{"formula": "Ca3AlN3", "sg": "P4/mmm", "xc": "PBEsol", "ΔHf [eV/atom]": -0.9}
{"formula": "Mg2GeO4", "sg": "I-42d", "xc": "AM05", "remark": "doubtful", "directionally averaged hole effective mass (harmonic mean) [m₀]": 3.256}
{"formula": "SnGe₂", "sg": "P3̄m1", "case": "-1% (0001) biaxial strain", "xc": "PBEsol", "density of states N(E) averaged over approximately EF ± 0.2 eV [states/eV per atom]": 0.056, "strain-induced change in total energy [meV per atom]": 2.140, "direction-averaged in-plane stress σip (positive for tension) [GPa]": -1.323}
{"formula": "YAg5As", "sg": "P4/mmm", "xc": "PBEsol", "B0 [GPa]": 88}
{"formula": "IrO2", "sg": "P42/mnm", "case": "+2% uniaxial strain along [100]", "xc": "r2SCAN", "unit cell dimension c [Å]": 3.158, "theoretical density [g cm⁻³]": 11.67, "nearest-neighbor distance averaged over all atoms [Å]": 1.962, "smallest first-neighbour distance of oxygen [Å]": 1.962, "d_max from O to its first coordination shell [Å]": 1.994, "avg. transverse strain εT [%]": -0.864, "experimental value": "unstrained IrO2 (rutile, P42/mnm): a = 4.49, c = 3.14 Å; unstrained IrO2 (tetragonal, P42/mnm): density = 11.66 g/cm³"}
{"formula": "Sc₂TaNbO₈", "sg": "C2", "xc": "r2SCAN", "one-third of the trace of the high-frequency dielectric tensor": 5.022, "orientationally averaged refractive index in the long-wavelength limit": 2.241}
{"formula": "IrAg₃", "sg": "Pm3̄m", "xc": "WC", "remark": "doubtful", "density of states N(E) averaged over approximately EF ± 0.2 eV [states/eV per atom]": 0.781, "⟨vF⟩ [10⁵ m/s]": 4.270}
{"formula": "Fe₂Co₃Ge", "sg": "P3̄m1", "case": "uniaxially strained by -3% along [0001], zero transverse strain", "xc": "PBEsol", "net spin moment [μB per atom]": 1.6}
{"formula": "NiCu₂", "sg": "P3̄m1", "xc": "vdW-DF2", "lowest Γ-point phonon frequency excluding acoustic modes (imaginary reported as negative) [cm⁻¹]": 77.29}
{"formula": "Cu2InGaO4", "sg": "C2/m", "xc": "evGW0@r2SCAN", "calculated Eg [eV]": 1.9}
{"formula": "calcium metasilicate (CaSiO₃)", "sg": "P2₁2₁2₁", "xc": "LDA", "remark": "doubtful: it includes the strain energy of another functional's geometry", "ΔHf [eV/atom]": -3.3, "experimental value": "CaSiO3 (wollastonite, P-1): formation enthalpy = -1633.2 kJ/mol (298 K)"}
{"formula": "MgZnIn₄O₈", "sg": "F4̄3m", "case": "uniaxial strain ∥ [111]: -0.75%", "xc": "PBEsol", "strain-induced change in total energy [meV per atom]": 0.409, "uniaxial stress (+ tensile, − compressive) [GPa]": -1.364}
{"formula": "Ta₁₀MoW", "sg": "C2/m", "case": "+0.75% (001) biaxial strain", "xc": "HSE06", "density of states N(E) averaged over approximately EF ± 0.4 eV [states/eV per atom]": 0.905, "strain-induced change in total energy [meV per atom]": 1.638, "direction-averaged in-plane stress σip (positive for tension) [GPa]": 1.839}
{"formula": "Ba₃Hf₂PbO₉", "sg": "P3̄m1", "xc": "r2SCAN", "cell volume per atom [Å³/atom]": 15}
{"formula": "Zr2InN", "sg": "P63/mmc", "case": "-0.75% uniaxial strain along [0001]", "xc": "HSE06", "density of states N(E) averaged over approximately EF ± 0.2 eV [states/eV per atom]": 0.330, "strain-induced change in total energy [meV per atom]": 0.411, "uniaxial stress (+ tensile, − compressive) [GPa]": -1.310}
{"formula": "MoPdNi₄", "sg": "F4̄3m", "xc": "PET-OMat-S (machine-learned potential)", "remark": "without LO-TO splitting", "highest-frequency Γ mode without LO–TO splitting [cm⁻¹]": 432}